[r2SCAN+rVV10] CaWO4·2H2O (space group C2/c): energy above the convex hull = 56 meV/atom, cohesive energy per atom = 5.02 eV atom⁻¹, ρ = 3.87 g/cm^3, SOC-corrected formation energy = -1.930 eV atom⁻¹
[r2SCAN] YMn9Si4 (space group I4/mcm): ⟨q_Bader⟩(Y) = 1.77 e, ⟨q_Bader⟩(Mn) = 0.13 e, ⟨q_Bader⟩(Si) = -0.73 e
[r2SCAN] Mo2Rh2Pt5 (space group C2/m): mean atomic volume = 14.8 Å3/atom
[r2SCAN] La4Pd12P (space group I4mm): shortest Pd–P distance = 2.38 Å, shortest Pd–Pd distance = 2.81 Å, shortest La–Pd distance = 3.01 Å